DFT results

In experiments on TaS2 (R3m), a = 3.32, c = 17.9 Å (3R). In experiments on TaS2 (hexagonal, P63/mmc), the density is 6.86 g/cm³. r²SCAN+D3(BJ) gives 3R-TaS2 (R3m) a lattice constant a of 3.321 Å, a lattice constant c of 18.30 Å, a density of 6.985 g/cm³, a mean distance to the nearest neighbour of 2.466 Å and a mean distance from Ta to its 6 nearest neighbours of 2.467 Å. r2SCAN meta-GGA predicts that Pt-site Au (AuPt) (next to 9 Cu and 3 Pt) in PtCu (Pmc2<sub>1</sub>, orthorhombic) (1 in every 12 substituted) has a lattice constant a of 3.795 Å, a lattice constant b of 8.043 Å, a lattice constant c of 5.350 Å, a mean distance from the doped site to its 12 nearest neighbours of 2.693 Å and a change in volume per atom of 0.616 %. DFT (PBEsol) predicts that Co-site Au (AuCo) (site 5 of 6) in Ir<sub>3</sub>Co<sub>11</sub> (P-6m2, hexagonal) (doped with 9.09% gold) has a lattice constant a of 2.604 Å, a lattice constant c of 28.48 Å, a mean distance from the doped site to its 12 nearest neighbours of 2.676 Å and a change in volume per atom of 4.427 %. r2SCAN meta-GGA gives C-site Ga (GaC) (next to 3 C) in GeSiC<sub>3</sub> (Imm2, orthorhombic) (1 in every 30 substituted) a lattice constant a of 2.868 Å, a lattice constant b of 16.10 Å, a lattice constant c of 4.432 Å, a mean distance from the doped site to its 3 nearest neighbours of 1.978 Å and a change in volume per atom of 2.848 %. r2SCAN meta-GGA gives Pd-site Ge (GePd) in cubic PdSe<sub>2</sub> (1 in every 8 substituted) a lattice constant a of 6.292 Å, a mean distance from the doped site to its 6 nearest neighbours of 2.788 Å and a change in volume per atom of 2.670 %. rVV10 gives S-site Sb (SbS) (site 3 of 3) in HfSn<sub>3</sub>S<sub>3</sub>Se<sub>5</sub> (P3m1, trigonal) (1 in every 9 substituted) a lattice constant a of 3.874 Å, a lattice constant c of 23.70 Å, a mean distance from the doped site to its 3 nearest neighbours of 3.005 Å and a change in volume per atom of 0.566 %. r2SCAN meta-GGA predicts that In-site Ga (GaIn) in Ba<sub>4</sub>ZnIn<sub>2</sub> (I4/mmm, tetragonal) (1 in every 8 substituted) has a lattice constant a of 8.445 Å, a lattice constant c of 8.217 Å, a mean distance from the doped site to its 8 nearest neighbours of 3.562 Å and a change in volume per atom of -1.159 %. r²SCAN+D3(BJ) predicts that S-site Cl (ClS) in PdSeS (P3m1, trigonal) (1 in every 9 substituted) has a lattice constant a of 3.648 Å, a lattice constant c of 4.890 Å, a mean distance from the doped site to its 3 nearest neighbours of 2.555 Å and a change in volume per atom of 1.784 %. HSE06 hybrid DFT gives Sr-site Ca (CaSr) (site 2 of 2) in Sr<sub>5</sub>Cu<sub>2</sub>O<sub>8</sub> (I4/mmm, tetragonal) (1 in every 15 substituted) a lattice constant a of 8.053 Å, a lattice constant c of 6.479 Å, a mean distance from the doped site to its 8 nearest neighbours of 2.551 Å and a change in volume per atom of -0.865 %. r2SCAN meta-GGA gives AgF<sub>3</sub> (Im-3, cubic) a lattice constant a of 8.122 Å. Experiment gives TaTe2 (C2/m) a density of 9.4 g/cm³. r²SCAN+D3(BJ) predicts that TaTe<sub>2</sub> (R3m, rhombohedral) has a lattice constant a of 3.682 Å, a lattice constant c of 20.79 Å, a density of 8.901 g/cm³, a mean distance to the nearest neighbour of 2.791 Å and a mean spacing of the layers of 6.931 Å. r2SCAN meta-GGA gives Pt-site Ag (AgPt) in PtCoO<sub>2</sub> delafossite (1 in every 7 substituted) a lattice constant a of 2.826 Å, a lattice constant c of 17.91 Å, a mean distance from the doped site to its 2 nearest neighbours of 2.100 Å and a change in volume per atom of 1.003 %. r2SCAN meta-GGA gives CrPt<sub>6</sub>Cu (Fm-3m, cubic) a lattice constant a of 7.775 Å. HSE06 hybrid DFT gives Bi<sub>2</sub>SO<sub>6</sub> (C2/c, monoclinic) a lattice constant a of 14.16 Å, a lattice constant b of 4.287 Å, a lattice constant c of 8.214 Å, a density of 7.588 g/cm³, a mean distance to the nearest neighbour of 1.789 Å and a β of the conventional cell of 106.5 °. r2SCAN meta-GGA predicts that Ni substituting for Cu in MnCo2CuN (P2/m) (1 in 6) has a lattice constant a of 3.723 Å, a lattice constant b of 3.721 Å, a lattice constant c of 3.890 Å, a mean distance from the doped site to its 12 nearest neighbours of 2.654 Å and a change in volume per atom of -0.332 %. r2SCAN meta-GGA gives a 2D sheet of CuGeO<sub>3</sub> a lattice constant a of 2.929 Å, a lattice constant b of 11.08 Å and a height between the outermost atoms of 6.268 Å. In the lab, V3Au (Pm-3n) shows a = 4.88 Å (A15). DFT (PBEsol) gives A15 V<sub>3</sub>Au (Pm-3n, cubic) a lattice constant a of 4.808 Å. r2SCAN meta-GGA gives CaScAsO (Pmma) a lattice constant a of 6.121 Å, a lattice constant b of 4.042 Å and a lattice constant c of 6.671 Å. r2SCAN meta-GGA gives Sc<sub>3</sub>In<sub>5</sub> (Cmmm, orthorhombic) a lattice constant a of 8.896 Å, a lattice constant b of 8.982 Å and a lattice constant c of 4.509 Å. r2SCAN meta-GGA predicts that Ni substituting for Pd in SrMg4Pd2 (P42/mnm) (1 in 8) has a lattice constant a of 8.317 Å, a lattice constant c of 4.400 Å, a mean distance from the doped site to its 6 nearest neighbours of 2.711 Å and a change in volume per atom of -0.674 %. As measured, AgInSe2 (chalcopyrite, I-42d) has a density of 5.81 g/cm³ (X-ray). r2SCAN meta-GGA gives AgInSe<sub>2</sub> (P3m1, trigonal) a lattice constant a of 4.316 Å, a lattice constant c of 7.040 Å, a density of 5.566 g/cm³, a mean distance to the nearest neighbour of 2.584 Å and a shortest distance between two atoms of 2.517 Å. r2SCAN meta-GGA predicts that Zr-site Sc (ScZr) in ZrZn<sub>3</sub> (Pm-3m, cubic) (1 in every 8 substituted) has a lattice constant a of 4.035 Å, a mean distance from the doped site to its 12 nearest neighbours of 2.854 Å and a change in volume per atom of 0.019 %. r2SCAN meta-GGA gives C-site P (PC) (next to 1 Nb and 3 Ta) in Ta<sub>2</sub>NbSiC<sub>4</sub> (P3m1, trigonal) (1 in every 16 substituted) a lattice constant a of 3.303 Å, a lattice constant c of 11.44 Å, a mean distance from the doped site to its 4 nearest neighbours of 2.380 Å and a change in volume per atom of 2.558 %. r2SCAN meta-GGA gives Ta-site Sb (SbTa) in TaSi<sub>2</sub> (P3<sub>2</sub>12, trigonal) (1 in every 9 substituted) a lattice constant a of 4.798 Å, a lattice constant c of 6.674 Å, a mean distance from the doped site to its 10 nearest neighbours of 2.827 Å and a change in volume per atom of 3.035 %.